DFT results

Compound; Space group; Method; Remark; Hole effective mass (harmonic mean over directions) [m0]
ordered In0.8Al0.2As0.4P0.6; #44; LDA; -; 0.104
Mg2Bi2O7; #12; r2SCAN; doubtful; 1.520